Crystal  Case  Method  Result
adsorbed CH3CH(CH3)NCCH3 → adsorbed CH3C(CH3)NCCH3 + adsorbed H on θ-CuAl2(101) with Al/Cu termination  -  rev-vdW-DF2  C-H distance in the transition state (breaking bond) 1.72 Å; magnitude of the transition state's imaginary frequency (rigid slab) 910 cm-1; net Bader charge on the adsorbate in the transition state -1.42 e; zero-point correction to the forward barrier -0.23 eV
the first intermediate in the aqueous cleavage of the Si-Si bond of Si(SiH3)F2-SiH3 (a cluster model of silicon) by OH⁻  6 further explicit waters, etchant at 1 mol/L, associative path; at this point: adduct  B3LYP-D4/C-PCM  Si-Si distance (bond to the leaving group) 2.355 Å; Si-O distance (new bond) 1.688 Å; angle between the new bond and the bond to the leaving group 118 degrees